{"formula": "BaAgBi", "sg": "P63/mmc", "xc": "r2SCAN+rVV10", "V_zz(Bi) [×10²¹ V/m²]": -36.5, "EFG asymmetry parameter η at the Bi site": 0.00, "magnitude of C_Q(Bi) [MHz]": 373, "highest Bi NQR frequency [MHz]": 62.1}
{"formula": "K3La2HoTe6", "sg": "C2/m, #12", "xc": "r2SCAN+rVV10", "V_zz(La) [×10²¹ V/m²]": 1.89, "EFG asymmetry parameter η at the La site": 0.01, "magnitude of C_Q(La) [MHz]": 9.40, "highest La NQR frequency [MHz]": 2.01}
{"formula": "RbTi2SbO6", "sg": "C2/c, #15", "xc": "r2SCAN", "V_zz(Rb) [×10²¹ V/m²]": 4.16, "EFG asymmetry parameter η at the Rb site": 0.16, "magnitude of C_Q(Rb) [MHz]": 13.4, "highest Rb NQR frequency [MHz]": 6.74, "V_zz(Ti) [×10²¹ V/m²]": -4.13, "EFG asymmetry parameter η at the Ti site": 0.32}
{"formula": "Y2MnAlC", "sg": "P4/mmm, #123", "xc": "r2SCAN", "V_zz(Y) [×10²¹ V/m²]": -16.2, "EFG asymmetry parameter η at the Y site": 0.24, "V_zz(Mn) [×10²¹ V/m²]": -15.8, "EFG asymmetry parameter η at the Mn site": 0.00, "magnitude of C_Q(Mn) [MHz]": 126, "highest Mn NQR frequency [MHz]": 37.9}